Simulation summary

hexagonal Ga3Lu (10-10) surface (P63/mmc) by r2SCAN+rVV10 -> surface energy 1.27 J/m2
rhombohedral Ir3ReY2 (21-31) surface (R-3m) by r²SCAN -> surface energy 2.21 J/m2
orthorhombic SrAs (001) surface (Immm) by r²SCAN -> surface energy 0.60 J/m2
NiZr2N2Se2 (R-3m), (10-11) surface by r²SCAN -> surface energy 0.96 J/m2
cubic Fe11B3 (110) surface (Fm-3m) by r²SCAN -> surface energy 2.44 J/m2
monoclinic GaCa4NaAs2Te3 (101) surface (P21/c) by r2SCAN+rVV10 -> surface energy 0.58 J/m2
hexagonal Sn4AgPt3 (10-10) surface (P63/mmc) by r²SCAN -> surface energy 0.94 J/m2
TaVO5 (P21/c), (11-2) surface by r2SCAN+U+rVV10 (remark: perhaps lowered by a distortion) -> surface energy 0.79 J/m2
monoclinic BiAg2BrF4 (112) surface (C2/m) by r²SCAN -> surface energy 0.36 J/m2
tetragonal Co2HfSi2 (001) surface (I4/mmm), no spin by r²SCAN -> surface energy 2.18 J/m2
ZnGaO(BO3) (Pnma), (110) surface by r²SCAN -> surface energy 0.93 J/m2
orthorhombic Al3VZr2 (001) surface (Cmcm) by r²SCAN -> surface energy 1.93 J/m2
SrNiCu4 (Cmmm), (010) surface, no spin by r²SCAN -> surface energy 1.32 J/m2
CaPt3Ti4O12 (Im-3), (100) surface by r²SCAN -> surface energy 1.98 J/m2
rhombohedral SnTiO3 (10-10) surface (R3m) by r²SCAN -> surface energy 0.69 J/m2
orthorhombic lead pyroarsenate (211) surface (Imma) by r²SCAN -> surface energy 0.07 J/m2
K3NbO3(O2) (Pnma), (210) surface by r²SCAN -> surface energy 0.38 J/m2
orthorhombic TaHfBC (111) surface (Cmcm) by r²SCAN -> surface energy 2.35 J/m2
monoclinic lead selenate (14-1) surface (C2/c) by r2SCAN+rVV10 -> surface energy 0.53 J/m2
Mn3Al (I4/mmm), (111) surface by r²SCAN -> surface energy 1.89 J/m2
hexagonal SnZr2ScN2 (10-10) surface (P63/mmc) by r²SCAN -> surface energy 1.40 J/m2
monoclinic In17Li3N18 (010) surface (Cm) by r²SCAN -> surface energy 1.45 J/m2
cubic Ni3MgLi2O8 (100) surface (P4332), another cut, no spin by r²SCAN (remark: may be polar) -> surface energy 1.56 J/m2
tetragonal Pb2InCu (207) surface (P4/nmm) by r²SCAN -> surface energy 0.37 J/m2